DFT results

crystal & case & functional & remark & surface reaction energy ΔE, each adsorbate in its own cell [eV] \\
\hline
the reaction Ru(PhEt)* → Ru* + PhEt* on Ru(0001) & PhEt: ethylbenzene & RPBE//rev-vdW-DF2 & this method puts whole depositions too far uphill & 0.34 \\